DFT results

* HCl on clean Rh(111), molecularly adsorbed at 1.01 per nm²: r²SCAN+rVV10 (remark: at best metastable, as a reacted form is lower in r2SCAN+rVV10) shortest Cl-Rh bond length between adsorbate and surface 2.52 angstrom, maximum change in Cl–H bond length upon adsorption 0.017 angstrom